{"compound": "amorphous carbon-doped silicon oxide (SiCOH) with a methyl/Si molar ratio of one third (represented by Si30C10O55H30)", "system": "one HCl molecule, min.-energy site, 1 cell, d(center–nearest atom) = 2.72 Å in pristine glass, min. contact d(H···O) = 1.79 Å", "method": "PBE0-D3(BJ) on r²SCAN+rVV10 geometries", "remark": "not checked against measurements; the glass is a bond-switching model", "energy of solution from the gas phase (negative if energetically favourable) [eV]": -0.44}
{"compound": "extra ruthenium atom in organosilicate glass (SiCOH) in which every Si bears one methyl group", "system": "charge 0 e, most stable site in each amorphous cell, cell-averaged", "method": "HSE06 on r²SCAN geometries", "remark": "not checked against measurements; the glass is a bond-switching model", "solution energy relative to a free Ru atom [eV]": -1.37}
{"compound": "a-Si4O5N2", "system": "one Ne atom, min.-energy site, 1 cell, d(center–nearest atom) = 3.2 Å in pristine glass, min. contact d(Ne···O) = 3.20 Å", "method": "PBE0-D3(BJ) on r²SCAN+rVV10 geometries", "remark": "not checked against measurements; a learned potential made the glass", "energy of solution from the gas phase (negative if energetically favourable) [eV]": -0.10}
{"compound": "Al3Sc (scandium trialuminide)", "space_group": "Pm-3m", "system": "rhodium at the scandium position, chemical-potential range limited by precipitation of the pure elements or by vacancies forming spontaneously, without other compounds as competing phases", "method": "PBEsol on r²SCAN geometries", "remark": "not checked against measurements", "solution energy of Rh under Al-rich conditions, relative to bulk Rh [eV]": -0.88, "solution energy of Rh under Sc-rich conditions, relative to bulk Rh [eV]": 1.02}
{"compound": "Cu interstitial in hydrogenated amorphous silicon carbonitride (a-SiCN:H, 21 at.% H)", "system": "q = -1, EF = Eg/2 above the VBM, average of the lowest-energy sites of all cells", "method": "r2SCAN", "remark": "not checked against measurements; the glass is a bond-switching model; the guest binds to a flaw of the glass in some cells; the glass settled further in some cells", "solution energy relative to bulk Cu [eV]": 0.84, "solution energy relative to a free Cu atom [eV]": -3.06}
{"compound": "ZrN (zirconium(III) nitride)", "space_group": "Fm-3m", "system": "nickel at the zirconium position, chemical-potential range limited by precipitation of the pure elements or by vacancies forming spontaneously, without other compounds as competing phases", "method": "RPBE on r²SCAN geometries", "remark": "not checked against measurements", "solution energy of Ni under Zr-rich conditions, relative to bulk Ni [eV]": 3.06, "solution energy of Ni under N-rich conditions, relative to bulk Ni [eV]": 1.08}
{"compound": "a-AlN", "system": "one N2 molecule, most favorable site in one cell, center to nearest glass atom 2.19 Å before insertion, shortest contact after insertion 2.27 Å for N–N", "method": "r²SCAN on r²SCAN+rVV10 geometries", "remark": "not checked against measurements; a learned potential made the glass; for the intact gas, which may also react with the glass; the gas is partly an ion, which semilocal DFT favours", "energy of solution from the gas phase (negative if energetically favourable) [eV]": 3.36}
{"compound": "NiAl (nickel monoaluminide)", "space_group": "Pm-3m", "system": "chlorine trapped by the nickel vacancy, Cl adjacent to 8 Al and 6 Ni, including the cost of creating the vacancy, HCl as Cl source with H2 as by-product, elemental reservoir for the removed Ni", "method": "RPBE on rescaled r²SCAN geometries", "remark": "not checked against measurements", "dissolution energy neglecting zero-point vibrations [eV]": 4.56, "energy of dissolution (r2SCAN ZPVE included) [eV]": 4.53}
{"compound": "Ta (elemental tantalum)", "space_group": "Im-3m", "system": "Cl–vacancy complex, Cl neighboring 5 Ta, incl. vacancy formation, μ_Cl from Cl2(g)", "method": "RPBE on rescaled r²SCAN geometries", "remark": "not checked against measurements", "dissolution energy neglecting zero-point vibrations [eV]": 1.90, "energy of dissolution (r2SCAN ZPVE included) [eV]": 1.92}
{"compound": "an extra Cu atom in amorphous LaAlO3", "system": "charge 0, mean over cells' lowest sites", "method": "PBEsol on r²SCAN geometries", "remark": "not checked against measurements; a learned potential made the glass; charge or spin leaves the guest in some cells", "solution energy relative to bulk Cu [eV]": 2.44, "solution energy relative to a free Cu atom [eV]": -1.63}
{"compound": "an extra Y atom in amorphous Si4O5N2", "system": "charge +3, Fermi level at mid-gap, mean over cells' lowest sites", "method": "DD-PBE0 on r²SCAN geometries", "remark": "not checked against measurements; a learned potential made the glass", "solution energy relative to a free Y atom [eV]": -3.85}
{"compound": "organosilicate glass (SiCOH) with two methyl groups to three Si (modelled as Si27C18O45H54)", "system": "one Ne atom, at one cell's lowest site, centred 2.84 Å from the nearest atom of the undisturbed glass, closest contact Ne to H 2.85 Å", "method": "r²SCAN+rVV10", "remark": "not checked against measurements; the glass is a bond-switching model", "energy of solution from the gas phase (negative if energetically favourable) [eV]": -0.15, "E_sol(with ZPE) − E_sol(without ZPE) [eV]": 0.01}